DFT results

With DFT-r2SCAN, we obtain for substitutional Cd on the Cu site in monoclinic La8CoCu2 in C2/m (site fraction 1/6) a lattice constant a of 19.28 Å, a lattice constant b of 4.052 Å, a lattice constant c of 8.828 Å, a mean distance from the doped site to its 7 nearest neighbours of 3.269 Å and a change in volume per atom of 0.997 %.